Simulation summary

magnesium metastannate (MgSnO$_{3}$) [Imma] by GGA-PBEsol -> mean electronic relative permittivity 4.247, long-wavelength refractive index (mean over directions) 2.061
Al$_{2}$InN$_{3}$ [P3m1], +2.25% biaxial strain parallel to (10$\bar{1}$0), zero out-of-plane strain by r²SCAN+D4 (remark: doubtful) -> mean electronic relative permittivity 5.310, long-wavelength refractive index (mean over directions) 2.304
GaInN$_{4}$Y$_{2}$ [R3m], under uniaxial strain of +3.6% in the [11$\bar{2}$0] direction by r²SCAN+D3(BJ) (remark: doubtful) -> mean electronic relative permittivity 6.931, long-wavelength refractive index (mean over directions) 2.633
SiGeS2Se2 [Imma] by SOGGA (remark: doubtful) -> mean electronic relative permittivity 5.693, long-wavelength refractive index (mean over directions) 2.386
lithium hexafluorosilicate (Li$_{2}$SiF$_{6}$) [P$\bar{3}$1m] by DFT-LDA -> mean electronic relative permittivity 2.067, long-wavelength refractive index (mean over directions) 1.438, birefringence (extraordinary less ordinary index) 0.001
C [Fd-3m], +1.5% biaxial strain in the (110) plane by DFT-LDA -> mean electronic relative permittivity 5.844, long-wavelength refractive index (mean over directions) 2.417 [experiment: unstrained C (diamond, Fd-3m): electronic permittivity = 5.5, refractive index = 2.417 (average index)]
calcium hexafluorotitanate (CaTiF$_{6}$) [Fm$\bar{3}$m] by N12 -> mean electronic relative permittivity 2.081, long-wavelength refractive index (mean over directions) 1.443, birefringence (extraordinary less ordinary index) 0.000
BeCd$_{3}$S$_{2}$Te$_{2}$ [Fmm2] by r²SCAN (remark: doubtful) -> mean electronic relative permittivity 6.648, long-wavelength refractive index (mean over directions) 2.578
triclinic RbKI2BrCl [P1, #1] by GGA-PBEsol -> mean electronic relative permittivity 3.483, long-wavelength refractive index (mean over directions) 1.866
F$_{4}$H$_{2}$Hg [C2/m] by EV93 -> mean electronic relative permittivity 2.367, long-wavelength refractive index (mean over directions) 1.538
Cd$_{5}$In$_{2}$S$_{8}$ [I$\bar{4}$m2] by GGA-PBEsol (remark: doubtful) -> mean electronic relative permittivity 6.295, long-wavelength refractive index (mean over directions) 2.509
BeCd$_{5}$S$_{4}$Se$_{2}$ [Cm] by GGA-PBEsol (remark: doubtful) -> mean electronic relative permittivity 6.514, long-wavelength refractive index (mean over directions) 2.552
Cd$_{3}$Te$_{4}$Zn [R3m] by GGA-PBEsol (remark: doubtful) -> mean electronic relative permittivity 9.155, mean lattice thermal conductivity at 300 K 3.994 W/(m K), lattice thermal conductivity across the c axis at 300 K 4.184 W/(m K), lattice thermal conductivity along the c axis at 300 K 3.615 W/(m K), mean lattice thermal conductivity at 300 K with a single isotope of each element 4.056 W/(m K), long-wavelength refractive index (mean over directions) 3.026
BiCl$_{6}$CsPb [P312] by PBEsol+D3(BJ) -> mean electronic relative permittivity 3.058, long-wavelength refractive index (mean over directions) 1.749, birefringence (extraordinary less ordinary index) -0.187
La4Se3SCl4 [Pm], -1.2% biaxial strain in the (001) plane by GGA-PBEsol (remark: doubtful) -> mean electronic relative permittivity 7.156, long-wavelength refractive index (mean over directions) 2.675
Ag4BrCl3 [Amm2] by GGA-PBEsol (remark: doubtful) -> mean electronic relative permittivity 4.168, long-wavelength refractive index (mean over directions) 2.042